Simulation summary

At the r²SCAN level, vanadium chromium selenide (V$_{3}$CrSe$_{8}$) in P-3m1 shows a magnetization M of 0.5 μB per atom. At the r²SCAN level, Rb3Cr3Se2S4 in P1 shows a magnetization M of 0.8 μB per atom. At the GGA-PBEsol level, chromium aluminum chloride (CrAlCl$_{6}$) in R-3 shows a magnetization M of 0.4 μB per atom. At the BEEF-vdW level, CaLaPrZn in I4/mmm shows a magnetization M of 0.8 μB per atom. According to r²SCAN, the V-Pd compound VPd$_{3}$ in Pm-3m (+0.75% [111] uniaxial strain) (remark: not the ground state; doubtful) has a magnetization M of 0.3 μB per atom. According to optB86b-vdW+SOC, titanium iron sulfide (Ti$_{2}$Fe$_{3}$S$_{4}$) in Cm has a magnetization M of 0.8 μB per atom. At the SCAN level, the Co-Ir compound CoIr$_{7}$ in Fm-3m shows a magnetization M of 0.4 μB per atom. At the r²SCAN level, the Nb-Co-Al-Ga compound Nb$_{3}$CoAl$_{3}$Ga$_{2}$ in P-62m (in the Nb$_{3}$CoAl$_{3}$Si$_{2}$ lattice) shows a magnetization M of 0.2 μB per atom.